## aqueous Si–N bond cleavage in Si(NH2)3-NH2 (Si3N4 cluster model) by H2O with the assistance of NH3, 3 additional explicit water molecules, 1 M etchant, associative mechanism
ωB97M-V/C-PCM//B3LYP-D4 results
remark: this method missed its lab check; the change with temperature is unreliable; ωB97M-V's Si-N barriers are far below those from measured etch rates
decadic logarithm of the Eyring–Polanyi rate per bond in s⁻¹ at 80 °C with etchant at 1 mol dm⁻³: -0.4

## Zn-O bond cleavage in Zn(OH)(H2O)2-OIn(OH)2(H2O) (a cluster model for In, Ga, Zn or Sn oxides such as IGZO or ITO) by aqueous H3PO4, 3 additional explicit water molecules, 1 M etchant, pathway in which the metal first binds the incoming group
ωB97M-V/C-PCM//B3LYP-D4 results
remark: this method missed its lab check; the change with temperature is unreliable; the metal has fewer neighbors than in many solids, so may react far more easily than its film; the metal may hold too few waters; ωB97M-V's barriers on metals are below measured ones; forms with a further bridge, which can be much lower, were left out
decadic logarithm of the Eyring–Polanyi rate per bond in s⁻¹ at 80 °C with etchant at 1 mol dm⁻³: 9.0
decadic logarithm of the Eyring–Polanyi rate per bond in s⁻¹ at 160 °C with etchant at 1 mol dm⁻³: 9.7

## Si–N bond cleavage by HF at Si(OH)2-NH in the Si(OH)2NH(SiH2NH)3 ring (silicon nitride cluster model) in aqueous solution, 3 additional explicit water molecules, 1 M etchant, associative mechanism
LC-ωPBE-D3(BJ)/SMD//B3LYP-D4 results
remark: this method missed its lab check; the change with temperature is unreliable; ωB97M-V's Si-N barriers are far below those from measured etch rates
decadic logarithm of the Eyring–Polanyi rate per bond in s⁻¹ at 80 °C with etchant at 1 mol dm⁻³: 4.6

## aqueous cleavage of the Ge-Ge bond of GeH2(GeH3)-GeH3 (a cluster model of germanium) by water (helped by F⁻), 3 additional explicit water molecules, 1 M etchant, direct pathway without adduct formation
LC-ωPBE-D3(BJ)/SMD//B3LYP-D4 results
remark: this method missed its lab check; the change with temperature is unreliable; ωB97M-V's barriers for Ge and SiGe are far above those from measured etch rates
decadic logarithm of the Eyring–Polanyi rate per bond in s⁻¹ at 80 °C with etchant at 1 mol dm⁻³: -12.6

## cleavage of the B–O bond in the borosilicate glass model cluster B(OH)2-OSi(OH)3 by aqueous H2SO4, explicit solvation by 3 extra waters, 1 molar etchant in preassociated form, associative channel
ωB97M-V/C-PCM//B3LYP-D4 results
remark: this method missed its lab check; the change with temperature is unreliable
decadic logarithm of the Eyring–Polanyi rate per bond in s⁻¹ at 80 °C with the pre-formed etchant complex at 1 mol dm⁻³: 2.2
decadic logarithm of the Eyring–Polanyi rate per bond in s⁻¹ at 160 °C with the pre-formed etchant complex at 1 mol dm⁻³: 2.1

## aqueous-phase Ge–Ge cleavage reaction of GeH(GeH3)(OH)-GeH3 (a cluster model for Ge) with HF, 3 additional explicit water molecules, 1 M etchant, direct pathway without adduct formation
LC-ωPBE-D3(BJ)/SMD//B3LYP-D4 results
remark: this method missed its lab check; the change with temperature is unreliable; ωB97M-V's barriers for Ge and SiGe are far above those from measured etch rates
decadic logarithm of the Eyring–Polanyi rate per bond in s⁻¹ at 80 °C with etchant at 1 mol dm⁻³: -10.5

## Si–H scission in Si native oxide by HF(aq) (cluster model: Si(OSiH3)3-H), 3 additional explicit water molecules, 1 M etchant, associative mechanism
LC-ωPBE-D3(BJ)/SMD//B3LYP-D4 results
remark: this method missed its lab check; the change with temperature is unreliable
decadic logarithm of the Eyring–Polanyi rate per bond in s⁻¹ at 80 °C with etchant at 1 mol dm⁻³: -1.4

## aqueous cleavage of the Si-N bond of Si(NHSiH3)3-NH2 (a cluster model of silicon nitride) by NH2OH (by its O), 3 additional explicit water molecules, 1 M etchant, associative mechanism
LC-ωPBE-D3(BJ)/SMD//B3LYP-D4 results
remark: this method missed its lab check; the change with temperature is unreliable; ωB97M-V's Si-N barriers are far below those from measured etch rates
decadic logarithm of the Eyring–Polanyi rate per bond in s⁻¹ at 80 °C with etchant at 1 mol dm⁻³: 1.0

## the aqueous cleavage of the Si-N bond of Si(OH)3-NH2 (a cluster model of silicon nitride) by OH⁻, 4 further explicit waters, etchant at 1 mol/L, associative path
ωB97M-V/C-PCM//B3LYP-D4 results
remark: this method missed its lab check; the change with temperature is unreliable; ωB97M-V's Si-N barriers are far below those from measured etch rates
decadic logarithm of the Eyring–Polanyi rate per bond in s⁻¹ at 80 °C with etchant at 1 mol dm⁻³: 5.1

## aqueous cleavage of the Si-O bond of Si(CH2Cl)(OH)2-OSiH3 (a cluster model of a low-k film or a silane's monolayer) by acid hydrolysis with H3O⁺, 3 additional explicit water molecules, 1 M etchant, associative mechanism
r2SCAN-D4/SMD//B3LYP-D4 results
remark: this method missed its lab check; the change with temperature is unreliable; probably too high, as the hydronium must stay beside the bond
decadic logarithm of the Eyring–Polanyi rate per bond in s⁻¹ at 80 °C with etchant at 1 mol dm⁻³: -1.9
decadic logarithm of the Eyring–Polanyi rate per bond in s⁻¹ at 160 °C with etchant at 1 mol dm⁻³: -1.2

## the aqueous cleavage of the Si-O bond of Si(OSi(OH)3)2(OH)-OSi(OH)3 (a cluster model of SiO2) by HF, 3 further explicit waters, etchant at 1 mol/L, associative path
LC-ωPBE-D3(BJ)/SMD//B3LYP-D4 results
remark: this method missed its lab check; the change with temperature is unreliable
decadic logarithm of the Eyring–Polanyi rate per bond in s⁻¹ at 80 °C with etchant at 1 mol dm⁻³: 1.6

## Si-N bond-breaking step for H-rich SiN_x:H or polysilazane (cluster model SiH2(NH2)-NHSiH3) reacting with the HF/H3O⁺ pair in water, explicit solvation by 3 extra waters, 1 molar etchant in preassociated form, associative channel
ωB97M-V/C-PCM//B3LYP-D4 results
remark: this method missed its lab check; the change with temperature is unreliable; probably overstates the barrier, as another protonated group would leave first; ωB97M-V's Si-N barriers are far below those from measured etch rates
decadic logarithm of the Eyring–Polanyi rate per bond in s⁻¹ at 80 °C with the pre-formed etchant complex at 1 mol dm⁻³: 9.6